Relaxed structures from a DFT study of randomly placed Cl atoms on Si sites in NiSi2 (Fm-3m); 12.1 per 100 lattice sites, or 18% of the Si sites

They can include metastable forms, forms that only their symmetry keeps from distorting, and reference structures, such as a clean host or a free molecule. Many lattices were held, and may come from another functional. Learned potentials proposed many of the starting structures, and made any amorphous part.

A periodic cell (25 Cl, 69 Ni and 113 Si atoms), relaxed in PBEsol with the lattice free:
207
Lattice="5.5494 -8.3057 8.7429 -10.9409 -8.3245 -3.037 7.9214 -8.2284 -11.3127" pbc="T T T"
Si -1.63 -14.969 -12.895
Ni 4.708 -11.331 -11.812
Ni 2.223 -13.413 -11.702
Ni -0.216 -16.234 -11.601
Ni -2.885 -13.695 -11.326
Si 0.806 -17.9 -10.333
Si 0.988 -14.815 -10.142
Si 3.724 -12.561 -10.069
Si 1.19 -12.126 -10.127
Cl 4.09 -10.125 -10.087
Si -1.515 -15.081 -10.012
Si -4.205 -14.985 -9.911
Si 3.997 -15.384 -9.741
Si 6.933 -9.318 -9.564
Ni 2.204 -16.53 -9.157
Ni -0.431 -19.382 -9.019
Ni -0.371 -13.349 -8.91
Ni 5.201 -13.792 -8.764
Ni -2.949 -16.335 -8.59
Ni 2.439 -10.811 -8.637
Ni -5.623 -13.773 -8.463
Ni -2.918 -10.836 -8.545
Ni 5.44 -8.125 -8.114
Si 0.462 -17.328 -7.956
Si 0.911 -12.062 -7.552
Si 2.733 -18.394 -7.507
Si -1.319 -14.953 -7.485
Si 3.945 -12.043 -7.518
Si -1.576 -12.233 -7.288
Si 6.521 -15.374 -7.215
Si -4.332 -15.196 -7.182
Si -4.273 -12.287 -7.226
Cl 0.618 -21.85 -7.127
Si 3.678 -20.82 -7.073
Si -4.168 -9.592 -7.051
Si -1.576 -9.571 -7.123
Cl 3.435 -16.36 -6.978
Si 9.278 -12.822 -6.979
Si 1.293 -9.48 -7.03
Si 3.837 -9.491 -7.041
Cl 1.938 -13.939 -6.874
Si -6.915 -12.533 -6.944
Cl 8.702 -9.908 -6.916
Si -0.924 -19.016 -6.776
Cl -2.69 -17.773 -6.801
Si 1.199 -6.759 -6.773
Si 4.021 -6.829 -6.766
Si 5.836 -13.159 -6.579
Si 6.352 -9.445 -6.496
Ni 7.407 -11.607 -6.428
Ni 0.4 -15.81 -6.074
Ni -2.906 -13.741 -6.116
Ni -0.149 -10.877 -5.877
Ni 5.286 -16.651 -5.83
Ni 7.845 -14.072 -5.732
Ni -5.477 -10.999 -5.717
Ni 5.008 -11.02 -5.724
Ni -2.806 -8.216 -5.709
Si 0.838 -18.013 -5.586
Ni 2.608 -8.198 -5.569
Ni 2.517 -24.429 -5.502
Ni 2.523 -19.521 -5.456
Ni 3.76 -13.201 -5.533
Si -1.426 -15.059 -4.897
Si -1.415 -12.544 -4.786
Si -4.154 -15.068 -4.597
Si 9.488 -12.841 -4.606
Cl 4.175 -18.15 -4.534
Si 6.679 -15.662 -4.451
Si -4.158 -12.503 -4.539
Si -4.222 -6.843 -4.454
Si 6.46 -20.542 -4.405
Si 4.226 -15.08 -4.395
Si -4.073 -9.663 -4.394
Si -1.371 -9.548 -4.446
Si 3.908 -20.853 -4.339
Si 1.302 -9.641 -4.295
Si -1.473 -6.93 -4.292
Si 1.177 -6.904 -4.294
Si 1.71 -15.648 -4.154
Cl 2.02 -12.495 -4.234
Si -6.708 -9.635 -4.196
Si 4 -9.596 -4.197
Si 3.983 -6.935 -4.159
Si 5.34 -12.567 -4.07
Si -9.665 -9.624 -4.031
Si 1.116 -4.257 -4.004
Si 1.163 -20.678 -3.911
Si 1.274 -23.365 -3.843
Cl -1.089 -17.93 -3.755
Ni 0.218 -13.906 -3.817
Si 7.258 -17.84 -3.694
Ni -2.665 -16.374 -3.54
Si 7.358 -13.607 -3.435
Ni -2.503 -11.159 -3.341
Ni -5.63 -13.994 -3.174
Ni -2.834 -5.51 -3.174
Cl 9.679 -15.714 -3.069
Ni -0.058 -8.258 -2.963
Ni -5.363 -8.223 -3.004
Ni 2.499 -5.791 -2.861
Ni 5.581 -19.068 -2.802
Cl 1.655 -17.468 -2.724
Ni 2.605 -10.827 -2.675
Ni -8.048 -10.656 -2.682
Ni 5.257 -8.187 -2.737
Ni 5.547 -14.688 -2.595
Ni 8.849 -12.237 -2.552
Ni 3.285 -15.962 -2.447
Ni -0.261 -19.428 -2.283
Si -0.757 -12.394 -2.32
Ni 0.013 -2.809 -2.273
Ni 7.685 -15.953 -2.225
Cl 4.344 -12.194 -2.162
Ni 10.716 -13.894 -1.991
Cl 3.719 -20.004 -1.804
Si 1.621 -14.494 -1.809
Si -1.347 -9.781 -1.827
Cl -4.072 -11.582 -1.737
Si -6.89 -6.705 -1.716
Si -9.577 -9.258 -1.561
Si -1.514 -7.068 -1.554
Si -6.756 -12.556 -1.465
Si 1.16 -9.625 -1.454
Si -6.71 -9.365 -1.481
Si -4.173 -9.416 -1.46
Si 0.931 -4.595 -1.489
Si -1.697 -4.461 -1.469
Cl -2.99 -17.072 -1.388
Cl 7.14 -11.261 -1.386
Si 1.172 -7.043 -1.4
Si 3.887 -6.965 -1.371
Si 3.978 -9.538 -1.256
Cl -0.23 -15.504 -1.232
Cl -4.434 -14.475 -1.163
Si 1.161 -20.67 -1.092
Si 6.571 -17.607 -1.091
Si 1.385 -12.147 -1.104
Si 6.417 -9.196 -1.052
Cl 2.978 -3.963 -1.118
Si 4.137 -17.448 -0.889
Si 4.202 -14.916 -0.729
Si -1.34 -18.25 -0.6
Si 9.352 -15.231 -0.574
Si 6.695 -14.817 -0.592
Si 9.61 -12.66 -0.514
Cl -4.158 -6.73 -0.54
Si -1.246 -1.933 -0.519
Cl -1.699 -12.888 -0.329
Ni -5.64 -11.031 -0.072
Ni -2.475 -8.834 -0.131
Ni -0.285 -10.885 -0.023
Ni 2.442 -8.363 -0.004
Ni -0.264 -5.829 -0.026
Ni 2.532 -13.733 0.303
Ni 5.379 -10.724 0.426
Ni -0.161 -16.693 0.61
Ni 5.422 -16.355 0.679
Ni -3.198 -14.195 0.667
Ni 8.154 -13.747 0.819
Si -6.882 -12.577 1.18
Si -4.191 -9.768 1.241
Si 3.799 -6.91 1.195
Si -1.445 -7.294 1.288
Si 0.912 -12.439 1.426
Si 1.179 -9.735 1.351
Si 1.19 -7.007 1.418
Si -4.353 -12.397 1.518
Si 4.057 -12.331 1.482
Si -1.519 -9.906 1.63
Si 3.841 -9.579 1.555
Si -4.345 -15.745 1.75
Si 1.287 -15.214 1.662
Cl -0.94 -4.397 1.742
Si -1.629 -15.325 1.831
Si 3.946 -14.98 1.789
Cl 1.826 -3.675 1.815
Si -1.464 -18.04 1.892
Si 6.722 -12.205 1.936
Si 9.37 -12.396 2.168
Ni 5.246 -8.02 2.483
Ni -5.53 -13.968 2.624
Ni 2.412 -11.171 2.637
Ni -0.095 -8.417 2.751
Ni 2.635 -5.687 2.775
Ni -0.165 -13.897 2.943
Ni -3.154 -11.007 2.883
Ni 5.33 -13.683 3.179
Ni -2.71 -16.732 3.351
Ni 8.107 -11.189 3.675
Si -1.652 -12.448 3.974
Si 1.237 -12.545 4.114
Si 3.735 -12.462 4.104
Si -1.506 -9.83 4.108
Si 1.151 -9.833 4.051
Si 4.001 -7.03 4.095
Si 1.288 -7.137 4.162
Si -4.143 -15.138 4.262
Si -1.303 -15.268 4.414
Cl 4.245 -10.404 4.815
Si 6.965 -9.834 5.086
Ni 2.627 -8.586 5.226
Ni -0.204 -11.237 5.304
Ni -2.698 -13.85 5.55
Si 1.397 -10.022 6.624
Si 1.159 -12.49 6.673
Cl 4.119 -8.324 6.981

A periodic cell (25 Cl, 69 Ni and 113 Si atoms), relaxed in PBEsol with the lattice free:
207
Lattice="8.4547 8.4202 -5.5937 -11.0163 8.2856 -2.6124 -0.0944 8.4177 13.8375" pbc="T T T"
Si -1.111 15.374 -6.932
Si -3.966 15.51 -6.911
Ni -2.498 14.123 -5.612
Ni 0.363 11.57 -5.412
Cl -1.326 10.187 -4.81
Si -3.732 15.679 -4.467
Si 7.138 9.886 -4.42
Si 4.196 7.292 -4.313
Si 4.299 12.483 -4.344
Si 4.257 9.941 -4.24
Si 1.732 10.019 -4.222
Cl -3.439 12.525 -4.206
Si -0.797 12.996 -4.085
Si -1.063 15.418 -4.139
Si 1.689 12.708 -3.969
Cl -4.071 9.376 -3.921
Cl -6.408 12.155 -3.495
Ni 2.616 5.853 -3.235
Ni 5.698 8.724 -3.019
Ni -2.489 16.772 -2.998
Ni -8.075 10.72 -2.842
Ni -1.963 11.566 -2.829
Ni 0.878 8.656 -2.696
Ni 3.072 11.353 -2.721
Ni -5.502 8.17 -2.557
Ni 0.415 14.249 -2.563
Cl -1.393 8.137 -2.521
Ni -6.105 13.869 -2.065
Si -0.588 10.121 -1.855
Si 7.318 9.947 -1.84
Si -0.815 17.595 -1.692
Cl -4.242 17.369 -1.644
Si -1.608 3.991 -1.546
Cl 2.08 7.115 -1.457
Cl -3.701 11.081 -1.501
Cl -4.004 14.07 -1.496
Si -1.443 15.231 -1.505
Si 1.53 3.933 -1.404
Si -4.21 4.143 -1.359
Si -9.485 9.62 -1.403
Si 4.333 9.792 -1.383
Si 2.144 15.182 -1.404
Cl 5.325 6.719 -1.3
Si -6.864 6.892 -1.264
Si 1.676 12.658 -1.325
Si -4.057 6.801 -1.187
Si 1.824 10.061 -1.171
Si -0.948 12.762 -1.237
Si -6.886 9.727 -1.121
Si 4.278 12.274 -0.989
Si 6.655 12.065 -0.948
Cl -0.952 5.849 -0.699
Si -4.55 9.306 -0.693
Si -7.082 12.602 -0.576
Ni 0.393 16.015 -0.422
Ni -2.886 2.654 -0.174
Ni -5.603 5.469 0.039
Ni 1.125 5.683 -0.001
Cl 1.264 18.041 -0.001
Ni -8.188 8.27 0.095
Cl -1.344 9.659 0.111
Ni 0.371 11.445 0.141
Ni 3.087 13.775 0.185
Ni -2.554 13.86 0.153
Ni 3.028 8.714 0.349
Cl -1.758 17.862 0.286
Ni 5.36 10.861 0.513
Ni -5.806 11.052 0.504
Ni -3.153 8.219 0.643
Ni -5.585 16.842 0.634
Ni -2.801 19.748 0.55
Si -0.797 14.871 1.056
Si 1.784 3.969 1.155
Cl -3.709 15.671 1.234
Si 1.73 15.214 1.324
Si 4.555 15.328 1.332
Si -9.535 9.806 1.353
Si -6.749 6.995 1.481
Si -4.188 6.522 1.608
Si 1.58 7.246 1.611
Si 1.545 9.993 1.555
Si -1.272 12.48 1.577
Si -4.3 12.577 1.645
Si 1.623 12.6 1.594
Si -1.325 21.122 1.584
Si -4.217 9.964 1.746
Si 6.781 12.443 1.661
Si 4.264 12.486 1.684
Cl -1.292 4.356 1.849
Si -6.923 9.576 1.821
Si -4.273 18.456 1.828
Si 4.055 7.119 1.917
Si -7.003 12.545 1.887
Si -6.877 15.412 1.894
Si 4.058 9.82 1.973
Cl -1.554 7.521 2.141
Si 1.63 18.391 2.169
Ni 0.258 2.74 2.361
Ni 3.097 16.653 2.56
Ni 0.167 8.753 2.826
Ni -5.208 8.203 2.852
Ni 0.224 13.833 2.86
Ni 5.533 13.97 2.937
Cl -1.1 15.981 2.907
Ni -0.078 19.754 2.935
Ni -2.803 11.348 2.963
Ni -2.776 22.439 2.958
Ni -3.036 4.984 3.061
Ni -8.295 10.984 3.054
Ni 2.795 11.322 3.102
Ni -5.691 13.912 3.19
Ni -3.133 16.964 3.16
Ni 2.666 5.854 3.346
Cl 0.874 4.657 3.831
Si 1.857 15.078 3.819
Si 6.971 15.484 4.029
Si -1.405 9.979 4.136
Cl -9.688 14.242 4.103
Si 1.525 7.562 4.205
Si 4.275 15.43 4.179
Si -1.615 18.496 4.221
Si -3.885 6.762 4.309
Si -4.03 9.763 4.272
Si 1.321 10.008 4.305
Si -4.235 12.536 4.318
Si -1.377 12.667 4.302
Si -1.384 21.095 4.275
Si -4.203 21.222 4.349
Si -9.931 11.966 4.361
Si -6.944 12.424 4.439
Si 1.352 12.609 4.405
Si 4.16 12.716 4.351
Si 6.857 12.758 4.363
Si -4.265 15.317 4.404
Si 4.189 10.043 4.481
Si -6.892 15.454 4.46
Si -4.261 18.332 4.451
Si -6.885 18.252 4.552
Cl 1.227 16.878 4.763
Cl -0.839 7.106 5.237
Ni 5.569 16.883 5.429
Ni -2.678 8.409 5.545
Ni 2.817 19.705 5.481
Ni 0.126 22.449 5.538
Ni -0.186 11.19 5.643
Ni 2.878 14.068 5.596
Ni -0.372 4.918 5.681
Ni 2.868 8.678 5.698
Ni -2.877 13.821 5.713
Ni -2.864 19.926 5.681
Ni -5.446 11.099 5.762
Ni 5.429 11.481 5.828
Ni -8.283 13.908 5.768
Ni -5.527 16.794 5.828
Ni -0.471 17.361 5.903
Si -1.99 15.764 6.482
Si 4.127 18.262 6.666
Cl 0.986 14.484 6.766
Si 4.124 15.635 6.845
Si 6.92 15.585 6.78
Si 1.456 21.036 6.828
Si 1.102 9.326 6.899
Si -4.418 15.063 6.923
Si -4.444 18.595 6.904
Si -1.235 21.137 6.935
Si -4.025 9.658 6.963
Si -7.077 12.445 7.048
Si -7.038 15.314 7.003
Si -2.056 18.278 6.978
Si 1.327 18.466 7.008
Si -4.296 21.241 6.981
Si -1.483 9.786 7.056
Cl 1.454 11.511 7.137
Si -4.207 12.493 7.052
Si -1.489 12.526 7.088
Si 4.145 12.858 7.109
Si -9.824 15.278 7.075
Si -6.953 17.968 7.227
Ni -3.61 16.777 8.016
Ni 2.875 17.104 8.125
Ni -5.87 19.797 8.128
Ni 5.553 14.426 8.211
Ni -5.775 13.826 8.29
Ni -2.892 11.164 8.408
Ni -8.389 16.511 8.416
Ni -0.106 8.605 8.602
Cl -1.249 15.577 8.566
Ni 0.056 13.799 8.722
Ni 3.002 11.303 8.763
Si 1.471 15.796 9.323
Si -4.355 12.496 9.623
Si 4.111 13.129 9.56
Si -4.35 15.113 9.635
Si -4.307 9.786 9.659
Si -6.981 17.783 9.703
Si 1.366 9.843 9.81
Si -1.535 9.886 9.778
Si -7.076 12.544 9.777
Si -1.466 12.505 9.786
Si -6.924 15.249 9.792
Si -9.77 15.306 9.792
Si 1.333 12.454 9.982
Ni -3.102 13.781 10.998
Ni -11.055 16.699 11.147
Ni -0.14 11.093 11.246
Si -1.531 9.74 12.449
Si 1.35 9.695 12.378

A periodic cell (25 Cl, 69 Ni and 113 Si atoms), relaxed in PBEsol with the lattice free:
207
Lattice="-3.4941 -14.2701 0.3323 -10.9165 2.4392 -8.0372 5.8159 -2.2813 -13.8208" pbc="T T T"
Si -6.324 -3.885 -20.828
Si -6.644 -6.541 -20.725
Si -3.791 -1.157 -20.549
Si -7.399 -12.646 -20.053
Ni -5.249 -7.877 -19.36
Ni -5.115 -2.633 -19.347
Cl -7.029 -9.345 -19.226
Ni -6.008 -14.084 -18.739
Ni -9.088 -11.725 -18.708
Ni -3.587 -11.135 -18.501
Si -6.451 -4.015 -18.097
Si -3.774 -4.02 -17.951
Si -6.767 -1.464 -18.011
Si -3.817 -6.642 -17.86
Si -1.16 -3.985 -17.867
Si -0.978 -1.241 -17.874
Si -1.787 -9.811 -17.615
Si -4.241 -9.094 -17.611
Cl -3.772 -1 -17.509
Si -7.684 -12.676 -17.283
Si -4.869 -12.603 -17.29
Si -6.412 -9.927 -17.152
Cl -7.143 -6.989 -17.018
Si -8.841 -8.265 -16.914
Ni -8.11 -2.731 -16.708
Ni -5.122 -5.233 -16.552
Ni 0.345 -5.224 -16.504
Ni -2.497 -2.635 -16.476
Ni -2.588 -8.056 -16.399
Ni -5.58 -0.169 -16.412
Ni -8.478 -10.287 -16.348
Ni -3.3 -14.082 -16.202
Ni -0.604 -11.197 -16.238
Ni -6.413 -11.717 -15.756
Si -6.609 -3.933 -15.482
Si 1.986 -6.397 -15.324
Si -1.124 -6.659 -15.162
Si -1.068 -3.958 -15.238
Si 1.653 -3.76 -15.225
Si -1.168 -1.203 -15.191
Si 0.704 -9.676 -15.128
Si -3.781 -6.629 -15.144
Si -3.958 -3.88 -15.129
Si -6.93 -1.504 -15.076
Si -1.928 -15.416 -14.879
Si -1.881 -12.617 -14.859
Si -1.817 -9.734 -14.921
Si -10.531 -13.206 -14.773
Si -4.581 -12.885 -14.793
Si -4.167 -1.408 -14.814
Si -7.857 -13.119 -14.596
Si -10.451 -10.505 -14.626
Cl -4.978 -10.001 -14.558
Si -6.126 -6.179 -14.464
Si -7.918 -10.67 -14.201
Ni 2.853 -10.123 -14.136
Ni 3.19 -4.9 -13.959
Ni -2.515 -5.134 -13.931
Ni 0.19 -2.554 -13.922
Cl -7.3 -7.9 -13.804
Ni -7.658 -4.782 -13.782
Ni -3.227 -11.194 -13.662
Ni -5.603 -2.86 -13.678
Ni -8.475 -0.383 -13.742
Ni -6.094 -14.279 -13.594
Ni -0.502 -8.376 -13.605
Si 1.761 -8.084 -13.632
Ni -4.909 -7.883 -13.612
Ni -0.776 -14.09 -13.458
Ni 2.279 -16.502 -13.434
Cl 1.38 -11.688 -13.381
Ni -9.449 -11.982 -13.193
Si -1.129 -6.422 -12.599
Si -1.276 -3.734 -12.539
Si 4.406 -3.637 -12.505
Si -1.125 -1.205 -12.53
Si 1.417 -1.196 -12.495
Cl -5.905 -12.386 -12.429
Si -1.661 -10.038 -12.39
Cl -10.382 -7.48 -12.407
Si -3.857 -4.002 -12.438
Si -3.584 -6.673 -12.325
Cl -6.742 0.705 -12.295
Si 0.687 -15.375 -12.237
Si -2.158 -12.647 -12.201
Cl 1.804 -5.544 -12.151
Cl -9.06 -4.863 -12.134
Si -6.298 -4.378 -12.066
Si -3.954 -9.286 -11.995
Si -6.954 -1.939 -12.035
Si -9.425 -1.473 -11.988
Si 0.392 -12.907 -11.913
Si -8.251 -10.381 -11.889
Cl -3.923 -0.708 -11.872
Si -10.636 -10.494 -11.766
Ni 3.016 -7.412 -11.714
Ni -1.991 -8.107 -11.339
Ni -0.036 -4.931 -11.168
Ni 2.827 -2.454 -11.199
Ni -2.682 -2.475 -11.073
Ni -3.391 -14.089 -10.79
Ni -4.784 -5.474 -10.845
Ni -0.771 -11.436 -10.692
Ni -9.44 -8.869 -10.652
Cl -7.572 -7.443 -10.731
Si -6.806 -11.637 -10.59
Cl 1.014 -9.931 -10.576
Ni -8.261 -3.329 -10.597
Ni -5.811 -0.352 -10.587
Ni -11.328 -6.3 -10.513
Ni -5.076 -10.207 -10.269
Ni -11.833 -11.729 -10.242
Si -4.245 -12.174 -9.953
Si -1.279 -3.744 -9.763
Si 1.366 -3.711 -9.791
Si 1.37 -1.214 -9.836
Si -1.354 -1.09 -9.741
Si -3.242 -9.028 -9.645
Si -6.45 -4.375 -9.567
Si -3.871 -3.89 -9.614
Si -9.552 -1.653 -9.516
Si 0.546 -15.532 -9.369
Si -1.976 -12.815 -9.377
Cl -1.246 -7.062 -9.401
Cl 1.732 -7.079 -9.408
Si -7 -1.796 -9.368
Si -4.151 -1.393 -9.377
Si 0.472 -12.924 -9.338
Si -9.699 -4.796 -9.311
Si -9.612 1.169 -9.305
Si -6.936 1.245 -9.26
Si -7.968 -13.085 -9.102
Si -10.326 -10.305 -9.061
Si -4.291 -6.925 -9.138
Si -10.339 -7.655 -8.898
Si -13.068 -10.366 -8.848
Cl -6.563 -9.593 -8.776
Si -7.059 -6.523 -8.844
Ni -2.746 -10.918 -8.502
Ni -2.519 -5.284 -8.463
Ni -10.976 -2.966 -8.365
Ni -0.001 -2.371 -8.351
Ni -5.38 -2.861 -8.157
Ni -8.278 -0.309 -8.094
Ni -2.85 -0.116 -8.146
Ni -0.878 -14.284 -8.013
Cl -4.924 -12.627 -7.926
Ni -11.699 -9.041 -7.592
Ni -5.741 -7.808 -7.562
Ni -8.998 -6.274 -7.609
Ni -9.222 -11.673 -7.503
Cl 0.938 -9.706 -7.374
Ni -0.486 -8.027 -7.392
Si 1.262 -4.09 -7.229
Si 1.508 -6.711 -7.141
Si -1.339 -3.811 -7.129
Si -3.879 -4.097 -6.937
Si 1.262 -1.172 -6.856
Si -2.086 -12.647 -6.757
Si -9.934 -4.242 -6.807
Si -9.603 -1.686 -6.831
Si -6.833 -1.654 -6.755
Si -1.38 -1.281 -6.762
Si -1.933 -9.749 -6.695
Si -4.144 -6.412 -6.675
Si -4.116 -1.572 -6.702
Cl -4.596 -9.594 -6.617
Si -7.036 1.043 -6.642
Ni -0.338 -5.677 -6.529
Cl -7.458 -12.847 -6.411
Si -10.284 -7.622 -6.36
Cl -7.399 -4.917 -6.447
Si -7.738 -7.852 -6.329
Si -10.547 -10.337 -6.129
Si -8.016 -10.165 -6.136
Si -2.012 -7.233 -6.019
Ni -8.323 -3.036 -5.514
Ni -2.625 -2.823 -5.436
Ni -6.098 -6.595 -5.286
Ni -5.573 -0.379 -5.319
Ni -3.458 -14.103 -5.161
Cl -4.599 -12.209 -5.106
Ni -0.975 -11.473 -5.126
Ni -3.374 -9.134 -4.873
Ni -6.573 -11.427 -4.789
Cl -0.216 -5.195 -4.364
Cl -5.508 -4.498 -4.363
Si 1.261 -1.189 -4.153
Si -1.333 -1.316 -4.132
Si -4.031 -1.556 -4.035
Si -3.281 -4.481 -3.901
Si -4.807 -7.678 -3.757
Si -2.109 -7.628 -3.717
Si -7.704 -13.11 -3.64
Si -2.226 -12.824 -3.577
Si -7.922 -10.2 -3.57
Si -4.87 -10.285 -3.353
Si -2.107 -10.228 -3.443
Ni 0.089 -2.535 -2.692
Ni -2.787 -0.115 -2.724
Ni -3.379 -6.305 -2.388
Ni -3.401 -11.454 -2.057
Si -1.349 -3.937 -1.573
Si -1.322 -6.922 -1.466
Si -1.329 -1.226 -1.398
Si -4.979 -12.855 -1.093
Si -1.888 -9.858 -1.012
